First-principles data

Sc diffusion via vacancies in AlSc (space group Pm-3m, No. 221) (self-diffusion) was studied in optB86b-vdW on r²SCAN geometries (remark: not checked against measurements; the whole cell distorts, so it may depend on the cell's size; an upper bound; activation energies built on it missed their lab check), where its 3D migration barrier equals 1.45 eV. Within r²SCAN+rVV10, the band of the symmetric Hf-Cl stretch of Cl bonded to Hf (mixed with the skeletal bend at Hf bonded to three Cl and three O; one mode per cell) at the reacting site after the step Ta-O-H* + HfCl4 → Ta-O-HfCl3* + HCl (earlier: TaCl5 binds at O-H and loses Cl as HCl, then H2O replaces the grafted group's Cl with OH, releasing HCl (four times)) on alpha-cristobalite SiO$_2$ (101) surface carrying 4.9 × 10¹⁴ single silanols/cm² (1.6 nm² cell) (remark: such values missed their lab check in r2SCAN+rVV10; the product may have lower forms; less sure, as it couples to atoms that were held) is found to have a vibrational frequency in the harmonic approximation of 336 cm-1 and a harmonic frequency with H replaced by D of 335 cm-1.